Calculated properties

[r²SCAN+D3(BJ)] C₁₀H₁₂P₂O₄ (P1̄): density = 1.463 g/cm³, mean distance to the nearest neighbour = 1.214 Å, lattice constant a = 5.490 Å, lattice constant b = 6.244 Å, lattice constant c = 8.882 Å, mean distance from the P site to its 2 nearest neighbours = 1.413 Å